At the r²SCAN level, AcMgPtZn2 (Imm2) shows a density of states at the Fermi energy including spin-orbit interaction of 0.53 per eV per atom.